First-principles data

NaAgO (space group I4/mmm) | DFT-PBEsol | CBM effective mass 0.52 m0
Nb2CN (space group Imm2), +0.5% isotropic strain within the (001) plane | DFT (LDA) | near-Fermi-level density of states (DOS, window half-width ≈ 0.2 eV) 0.525 states/eV per atom | mean Fermi speed 3.344 10⁵ m/s